ordered ZrS0.5Se0.75Te0.75 (P3m1), neutral V_Se (site 3 of 3), 48-atom supercell, elemental reference states | MACE-MPA-0 (machine-learned potential) (remark: doubtful: it includes the strain energy of another functional's geometry) | formation energy 2.7 eV
HfTi2NbSi8 (Pm) | DFT-r2SCAN | density of states within about 0.4 eV of the Fermi level 0.339 states/eV per atom
ordered InTe0.25Se0.25S0.5 (Cm) | r2SCAN+D3(BJ) | volume 30 Å³ per atom
Bi2InSbTe6 (Pm) | PET-OMat-S+D3(BJ) (machine-learned potential) | bulk modulus 40 GPa